Calculated properties

compound & system & method & remark & thermodynamically stable charge state over the entire 1L-WSe$_2$ band gap [e] \\
\hline
(V_N + H) complex near the h-BN/monolayer-WSe$_2$ interface & 1.9 Å into the h-BN from interface 1 & r2SCAN+rVV10 & one site in one model; shallow levels aren't counted; includes a wider rearrangement of the stack; its depth differs with its charge & 0.00 \\
an O vacancy near the interface of amorphous Al2O3 on monolayer WSe2 & 3.8 Å into the amorphous Al2O3 from interface 2, at a site bonded to 3 Al & HISS & one site in one model; shallow levels aren't counted; a lower structure may be missing & 2 \\